| formula | theory | remark | rate constant k(25 °C) per path for terrace hops [s⁻¹] | rate constant k(100 °C) per path for terrace hops [s⁻¹] | rate constant k(250 °C) per path for terrace hops [s⁻¹] | rate constant k(400 °C) per path for terrace hops [s⁻¹] |
|---|---|---|---|---|---|---|
| lone Ru adatom at an A step (square microfacet) of Ru(0001), with Zn at every third step-edge site | transition-state theory on PBEsol | the same calculation in r2SCAN+rVV10 missed its lab check on barriers; the adatom is metastable, as it's lower once it enters or rearranges the surface; the added element's arrangement is assumed | 0.014 | 11 | 21000 | 1.4e+06 |